DFT results

At the HSE06 ΔSCF on r2SCAN geometries level, a B_Si-Si_Hf pair in tetragonal hafnium silicate (space group I41/amd) (charge -1, atom: Si with 5 O at 1.70 to 1.91 Å, part of the defect) (remark: such values missed their lab check; the frozen core may make Si's shifts 10 to 20% too large) shows a Si 2p core-level shift relative to the perfect crystal of 1.58 eV.
At the harmonic transition-state theory on r2SCAN+rVV10//rev-vdW-DF2 level, RhCl(PF3)2* dissociation to Rh(PF3)2* + Cl* on Al/Rh(211) with 5.6 Al atoms/nm² (A = 1.78 nm²) (remark: the same calculation in rev-vdW-DF2 missed its lab check on clean surfaces' barriers; an adsorbed state may be short-lived; it may split as it lands; the slab's lower magnetic state isn't used; may be too fast, as any rise to the separated fragments isn't counted) shows a log10(k_f/s⁻¹) at 200 °C of 12.0, a log10(k_f/s⁻¹) at 300 °C of 12.1 and a log10(k_f/s⁻¹) at 400 °C of 12.1.
At the HSE level, a Ca_Al-Ca_Al pair in wurtzite aluminum nitride (space group P63mc) (charge 0, spin 1, about C1 symmetry, nucleus: Al with 4 N at 1.85 to 1.95 Å, 4.93 Å from the atom with the most spin) (remark: the isotropic part lacks core polarization) shows a smallest-magnitude principal component of A(²⁷Al) of -9.29 MHz, an intermediate-magnitude principal value of the ²⁷Al hyperfine tensor of -10.5 MHz and a largest-magnitude principal value of the ²⁷Al hyperfine tensor of -10.8 MHz.
According to HISS, interstitial H near the HfO2/InP(001) interface, the InP being In-terminated (0.5 Å into the amorphous HfO2 from interface 2, the lower cation-terminated (001) face of InP against HfO2, bonded to 1 H at charge +1, bonded to 1 Hf + 1 In at charge -1) (remark: one site in one model; one charge is only metastable; the defect moves or rebonds away from this site; a charge may be bound only by the small cell; the same calculation in HSE06 missed its lab check) has an ε(+1/0) − E_VBM, InP of 2.18 eV.
At the harmonic transition-state theory on rev-vdW-DF2 level, SiF2CH3* decomposition to CH3* and SiF2* over the Si-terminated (210) facet of HfSi (lattice parameters ordered b < c < a) (remark: this method missed its lab check on barriers) shows a log10(k_f/s⁻¹) at 200 °C of 2.8, a log10(k_f/s⁻¹) at 300 °C of 4.6, a log10(k_f/s⁻¹) at 400 °C of 5.8 and a log10 of the backward rate constant in site⁻¹ s⁻¹ at 300 °C and unit coverages of 11.2.
According to LAK ΔSCF on r2SCAN geometries, a Ga atom (neighbours O at 1.84, 1.85, 1.87 and 1.90 Å; nearest metal Ga at 2.80 Å; 1.93 Å from the defect) at an O vacancy (charge +2; the missing O was bonded to 2 Ga and 1 Zn; nearest metals Ga at 1.9 Å, Zn at 2.3 Å, Ga at 2.6 Å, Zn at 3.2 Å and Zn at 3.2 Å) in amorphous phase of In-Ga-Zn-O with 1:2:1 cation stoichiometry (remark: not checked against measurements; a learned potential made the glass; without the cell's charged background, about 0.2 eV higher per unit of positive charge) has a gallium 2p core-level binding energy minus its mean value in the film without defects of 0.80 eV.
According to HSE, a P_C-O_i pair in 4H-silicon carbide (4H polytype, charge 0, spin 1/2, on the quasi-cubic site of C, about C1 symmetry, nucleus: C with 4 Si at 1.86 to 1.90 Å, 5.4 Å from the atom with the most spin) (remark: this charge is never the stable one; probably depends on the cell's size; sensitive to the k-mesh) has a net unpaired spin inside the atomic Voronoi polyhedron of 0.013 electrons, a s-orbital spin population in the atom's PAW sphere of 0.005 electrons and a spin-up minus spin-down p occupation in the atom's PAW sphere of 0.004 electrons.
At the HSE06 ΔSCF level, a Ga atom (bonded to 3 N at 1.88 Å and 1 H at 1.95 Å; bonded to the added H; 4.3 Å into the GaN from the interface at the Ga face (0001) of GaN) at interstitial H (charge +1; 2.4 Å into the GaN from the interface at the Ga face (0001) of GaN) in a stack of Al0.25Ga0.75N grown pseudomorphically on GaN(0001) (remark: atoms' shifts narrowly missed their lab check; one small model of the interface; the alloy is an ordered stand-in) shows a change in the same atom's Ga 2p binding energy on introducing the defect of 1.16 eV.
At the ωB97M-V/C-PCM//B3LYP-D4 level, the reaction in water of the HF2⁻ anion with the silicon nitride model compound Si(NH2)2(OH)-NHSiH3 to break the Si–N bond (extra explicit waters: 2, etchant: 1 M, mechanism: associative) (remark: this method missed its lab check) shows a Gibbs free energy of the reactant complex relative to the separated reactants at 25 °C of 26.0 kJ/mol, a first transition-state free energy referenced to the reactants at infinite separation (silicon–fluorine bond formation, 25 °C) of 50.8 kJ/mol, a Gibbs free energy of the first intermediate (adduct) relative to the separated reactants at 25 °C of -18.0 kJ/mol, a G(TS2) − ΣG(isolated reactants) for the Si–F bond-forming step at 25 °C of 46.4 kJ/mol, a relative Gibbs energy of the adduct INT2 (25 °C, separated reactants as zero) of 21.2 kJ/mol and a free energy of the H-transfer transition state TS3 relative to the isolated reactants at 25 °C of 44.2 kJ/mol.
According to GGA-PBEsol, Al0.75Sc0.25N:Hf with compensating cation vacancies, layered hexagonal with the layers fixed flat, cation-site fractions 6.25% Hf and 2.08% vacant (pinned to the wurtzite polymorph's (0001) surface mesh, biaxial in-plane strain of -1%, cation disorder from a single Al32Sc12Hf3N48 SQS) (remark: not checked against measurements) has a unit-cell edge length a of 3.249 angstrom and a unit-cell edge c of 4.520 angstrom.
At the RPBE on r2SCAN geometries level, an extra In atom in amorphous W64B20N16 (relaxed from the largest voids, mean over sites) (remark: the same calculation in r2SCAN missed its lab check; a learned potential made the glass; other atoms move most in some hops; some hops don't start from their lowest state; single hops understate the barrier to diffusion) shows a migration barrier of the lowest-energy single hop, relative to its starting site of 2.26 eV and a saddle-point solution energy of the lowest-barrier hop vs. bulk In of 4.69 eV.
According to rev-vdW-DF2, the reaction Ir(EtCp)(cod)* → Ir(cyclo[CCH2CH2CHCHCH2CH2CH])(EtCp)* + H* on Ir(211) precovered with 7.7 NH per nm² (1.82 nm² cell, cod: 1,5-cyclooctadiene) (remark: this method missed its lab check on clean surfaces' barriers; the clean surface was searched harder than the layer; it binds differently on the clean surface) has a ΔΔE_TS (covered − clean, each vs. gas phase) of 4.02 eV.
According to RPBE on rescaled rev-vdW-DF2 geometries, Sc in place of one Al atom 4.1 Å below the Al/Co-terminated CoAl(110) surface (remark: the same calculation in rev-vdW-DF2 missed its lab check on pure metals) has a substitution energy of Sc for Al relative to bulk Sc and bulk Al of 0.75 eV.
At the PBEsol ΔSCF on r2SCAN+rVV10 geometries level, a C atom (in C9H17N2O3Zr; bonded to H, 2 C and Zr; C-C 1.38 to 1.42 Å, C-Zr 2.53 Å) of the adsorbed product of the step O-Zr(C5H5)(NMe2)2* + O3 → O-Zr(NMe2)2(C5H5O3)* (earlier: ZrCp(NMe2)3 binds at O-H and loses NMe2 as HNMe2) on hydroxylated α-cristobalite SiO2(101) (single silanols, 4.9 OH/nm²) (areal coverage of 0.61 per square nanometer) (remark: not checked against measurements; the product may have lower forms; less sure, as electrons probably drifted into a level that the hole pulls down) shows a ΔBE(C 1s) vs. gas-phase ZrCp(NMe2)3 C bonded to H, 2 C and Zr of 1.09 eV.
According to HSE, interstitial O near the interfaces of the Hf0.5Zr0.5O2/SiO2 stack on Si(001) (0.1 Å into the amorphous Hf0.5Zr0.5O2 from interface 2, the first interface of SiO2 with Hf0.5Zr0.5O2, bonded to 1 Si + 2 Zr at charge 0, bonded to 1 Si + 2 Zr at charge -2) (remark: one site in one model; one charge is only metastable; the defect moves or rebonds away from this site; its depth differs with its charge; this method missed its lab check) has a trap energy E_T − E_V for the 0/-2 transition, referenced to the Si valence band of -1.54 eV, a thermodynamic transition level (0/-2), energy below the conduction band minimum of Si of 2.67 eV, an ε(0/-2) − E_VBM, a-SiO2 of 1.93 eV, an E_CBM(a-SiO2) − ε(0/-2) of 5.54 eV, an ε(0/-2) − E_VBM, a-Hf0.5Zr0.5O2 of 1.56 eV and an E_CBM(a-Hf0.5Zr0.5O2) − ε(0/-2) of 3.75 eV.
According to HISS + transition-state theory with r2SCAN prefactors, interstitial H in non-crystalline In-Ga oxide of metal ratio In:Ga = 1:5 (sample average) (remark: a learned potential made the glass; the activation energy is too high, to judge by measurements) has a log D (base 10, D in cm²/s) at 100 °C with E_F pinned at the CBM and trapping in the -1 charge state of -21.9.
According to GGA-PBEsol, the band of the W-O stretch of O bonded to Hf and three W (the 2nd highest in wavenumber of 3 such; one mode per cell) at the reacting site after the step HfCl4 → HfCl3* + Cl* on O/W(110) (2×1), 0.5 ML in threefold hollow sites (simulation cell of 1.1 nm²) (remark: such values missed their lab check in r2SCAN+rVV10; the product may have lower forms) has a harmonic vibrational wavenumber ν̃ of 520 1/cm.
According to HISS, Si_Al near the a-Al2O3/a-SiO2 interface (4-coordinated site (all O) in amorphous Al2O3, 1.0 Å away from interface 2) (remark: one site in one model; a metastable level in HSE06; the glass itself may hold the carrier; the same calculation in HSE06 missed its lab check) has an ε(0/-1) − E_VBM, a-Al2O3 of 5.97 eV.
According to r²SCAN, La on Hf's site next to Ta on Hf's site in monoclinic HfO2 (space group P21/c) (in its lowest form at each charge) (remark: its two charges lie on unlike sites or axes; not checked against measurements) has a (1+/0) CTL above the VBM of 0.02 eV, a d(E_T − E_V)/dp, +1/0 level of 0 meV/GPa and a ∂(E_CBM − ε(+1/0))/∂P of 6 meV/GPa.
According to r²SCAN, a Tc_Ti center in antiferrodistortive STO (charge +3, atom: Ti with 6 O at 1.93 to 2.00 Å, 5.5 Å from the defect) has a Ti Bader charge q (ground state) of 2.31 e and a Ti Bader charge variation ΔQ with respect to the perfect lattice of 0.02 e.
According to HSE06//r2SCAN+rVV10, the removal of one surface atom as SiCl4(g) on Cl-covered buckled-dimer Si0.5Ge0.5(100)-p(2×2) (8.2 Cl per nm², starting from the bare surface) (cell area 1.23 nm²) (remark: not checked against measurements; a rebuilt layer, which a real surface needn't reach; an upper bound; one random arrangement of the alloy) has a removal energy at the easiest site found, with any ligands taken from the surface of 1.96 eV.
According to optB88-vdW//rev-vdW-DF2, *CH3CH2OH → *CH3CH2O + *H on CH2CHCH2*-precovered Ru(0001), 2.9 CH2CHCH2* nm⁻² (A = 1.02 nm²) (remark: the same calculation in rev-vdW-DF2 missed its lab check on clean surfaces' barriers; any barrier to entering the layer is left out) has an apparent activation energy relative to the gas-phase reactant of -0.26 eV.
According to r²SCAN, a Ga atom (bonded to 6 O; 3.80 Å from the defect) at an O vacancy holding one H (charge +1; as H on metal; the missing O was bonded to 3 Ga; nearest metals Ga at 2.0 Å, Ga at 2.0 Å, Ga at 2.2 Å, Ga at 3.1 Å and Ga at 3.3 Å) in amorphous Ga2O3 (remark: not checked against measurements; a learned potential made the glass; without the cell's charged background, about 0.2 eV higher per unit of positive charge; with the core hole its sign may differ) has a Ga 1s binding energy shift in the initial-state approximation, relative to the Ga mean in the pristine film of -0.27 eV and an initial-state chemical shift of the Ga 1s XPS binding energy from the same atom's defect-free value of 0.07 eV.
According to r²SCAN, an extra La atom in silicon-rich hydrogenated amorphous silicon nitride (SiN:H) with 13% H (charge +1, Fermi level at mid-gap, mean over cells' lowest sites) (remark: not checked against measurements; the glass is a bond-switching model) has an E_sol (ref. bulk La) of -1.43 eV and a solution energy with a gas-phase La atom as reference of -5.36 eV.